Computed values

| Compound | Space group | Case | Theory | Theoretical E_gap [eV] |
|---|---|---|---|---|
| monoclinic NaHS | P21/m | sheared by +1.8% between the [001] and [010] axes | GW (G0W0 from PBE) | 5.31 |